Simulation summary

Formula; Symmetry; Theory; Result
orthorhombic BaPt3GaSi (barium platinum gallium silicide); Cmcm; r2SCAN; "barium 5p occupation number per atom 6.0; normalized first moment of the occupied Ba 5p projected density of states about EF -13.61 eV; platinum 5d occupation number per atom 9.1; normalized first moment of the occupied Pt 5d projected density of states about EF -3.67 eV; gallium 4s occupation number per atom 1.4; normalized first moment of the occupied Ga 4s projected density of states about EF -6.92 eV"
RbHS2O7; P21/c; r2SCAN; bulk elastic modulus 14 GPa